First-principles data

Calculations on ScCl3 on the Al/Sc-terminated (111) surface of Al3Sc at an initial C2H5 coverage of 5.2 nm⁻² (surface cell area 1.16 nm²) with r2SCAN+rVV10//rev-vdW-DF2 (remark: the same calculation in rev-vdW-DF2 missed its lab check on clean surfaces; it binds differently on the clean surface) yield a ΔE_ads relative to the clean surface (positive = weaker adsorption) of 1.77 eV.
Calculations on an Os_{Al} center in AlN (aluminium nitride) (charge -1, spin 1, about C3v symmetry, nucleus: Al with 4 N at 1.87 to 1.93 Å, 3.27 Å from the atom with the most spin, mean of 3 alike) with PBEsol on HSE06 geometries (remark: the isotropic part lacks core polarization) yield a ²⁷Al isotropic hyperfine coupling constant of 6.07 MHz and a ²⁷Al dipolar hyperfine coupling b (A∥ = a_iso + 2b) of 0.45 MHz.
Calculations on dissolved In in NiSi2 (Fm-3m) (rich limits set by the pure elements or spontaneous vacancies, ignoring other compounds) with r2SCAN meta-GGA (remark: not checked against measurements) yield an equilibrium interstitial diffusion activation energy Q in the Ni-rich limit, measured from its lowest-energy site of 6.99 eV and an equilibrium interstitial diffusion activation energy Q in the Si-rich limit, measured from its lowest-energy site of 6.82 eV.
With optB88-vdW on rev-vdW-DF2 geometries, we obtain for an ordered monolayer of the alcohol C10H5F17O (R-OH → RO* + ½ H2, R = 1H,1H,2H,2H-perfluorodecyl) on pristine (110) facet of Ta (2-molecule cell, 3.72 molecules/nm²) (remark: not checked against measurements) a ΔE_rxn per molecule (vs uncoated surface + gas, negative if favourable) of -3.35 eV.